DFT results

According to PET-OMat-S (machine-learned potential), HfVO4 in Pc has an atomic volume of 10.9 Å³ per atom. At the rSCAN level, the (001) face of orthorhombic calcium dichloride in Pnnm (10.3 Å film) (remark: doubtful: it includes the strain energy of another functional's geometry) shows a specific surface energy of 0.46 J m-2.